Simulation summary

Formula; Symmetry; Case; Functional; Remark; Surface energy γ [J/m2]
ordered Sc₀.₆Ga₀.₂Al₀.₂N; #44; (010) facet, 8.8 Å film; r²SCAN; -; 1.1
ScZrRuIn; P4mm; (110) surface, 9.1 Å film; r2SCAN+SOC; doubtful: it includes the strain energy of another functional's geometry; 1.6
GaAl₂P₂Sb; #119; (100) facet, 10.0 Å film; WC; doubtful: it includes the strain energy of another functional's geometry; 0.7
Cd₂HgS₂Se; #44; (010) facet, 6.3 Å film; GGA-PBEsol; -; 0.4
CsSmS₂; #166; (112̄0) facet, 4.2 Å film; r²SCAN; -; 0.4
Nb₂BAs; #194; (112̄0) facet, 8.4 Å film; GGA-PBEsol; -; 2.9
PtGaGe; F-43m; (110) surface, 4.2 Å film; GGA-PBEsol; -; 1.1
SrMgPdAg; #160; (112̄0) facet, 9.2 Å film; HISS+SOC; doubtful: it includes the strain energy of another functional's geometry; 0.8
Pt₃In; #139; (100) facet, 8.1 Å film; GGA-PBEsol; -; 1.7
CoIn₅; #140; (100) facet, 10.4 Å film; r²SCAN; doubtful: it includes the strain energy of another functional's geometry; 0.6
Ba₃Mg₂; #123; (101) facet, 8.4 Å film; r2SCAN+SOC; -; 0.5
gersdorffite-Pca21 (nickel arsenic sulfide); -; (100) facet, 11.2 Å film; GGA-PBEsol; -; 0.6
Pd₈Cu₃; #12; (100) facet, 8.3 Å film; r²SCAN; -; 1.8
ScMnGe; #189; (101̄0) facet, 5.6 Å film; SevenNet-l3i5 (machine-learned potential); -; 1.5
MgScPt; #189; (101̄0) facet, 6.1 Å film; HSE; doubtful: it includes the strain energy of another functional's geometry; 1.3
TaNb₂Mo₃; #38; (010) facet, 4.8 Å film; HSEsol; doubtful: it includes the strain energy of another functional's geometry; 3.4
CrWN₂; #160; (112̄0) facet, 4.3 Å film; HSE; "not the ground state; doubtful: it includes the strain energy of another functional's geometry"; 2.4
TaSn; #198; (001) facet, 13.5 Å film; r2SCAN+SOC; -; 1.4
ZrAuIn; P63mc; (11-20) surface, 9.1 Å film; DFT-LDA; doubtful: it includes the strain energy of another functional's geometry; 1.9
LiN3; R-3m; (11-20) surface, 9.7 Å film; r²SCAN; -; 0.2
Y₄Ag₂ZnAl; #166; (101̄0) facet, 4.4 Å film; HISS; doubtful: it includes the strain energy of another functional's geometry; 1.2
HfZrCS; #160; (112̄0) facet, 10.1 Å film; GGA-PBEsol; -; 2.6
YPd₂Si; #194; (101̄0) facet, 7.3 Å film; PET-OMAD-S (machine-learned potential); -; 1.7
TaIrCo; #194; (101̄0) facet, 11.0 Å film; N12; -; 2.8
CoTi₂S₄; #12; (100) facet, 11.0 Å film; GGA-PBEsol; -; 2.7
HfPdAu₂; #59; (001) facet, 10.0 Å film; MS0; doubtful: it includes the strain energy of another functional's geometry; 1.5
trigonal lithium hexafluorozirconate; -; (101̄1) facet, 12.6 Å film; r2SCAN+SOC; doubtful: it includes the strain energy of another functional's geometry; 0.5
Zr2Ti3Ni2; C2/m; (110) surface, 14.3 Å film; HSE; doubtful: it includes the strain energy of another functional's geometry; 2.4
CaPtCuGa2; I-4m2; (100) surface, 8.2 Å film; GGA-PBEsol; -; 1.0
TiVN; #156; (112̄0) facet, 8.7 Å film; optB88-vdW; doubtful: it includes the strain energy of another functional's geometry; 3.1
ordered Mg₀.₄Zn₀.₆S₀.₂Se₀.₈; #8; (010) facet, 4.0 Å film; HSE; -; 0.3
HfRhAs; P-62m; (10-10) surface, 17.2 Å film; r2SCAN+D3(BJ)-ATM; -; 2.2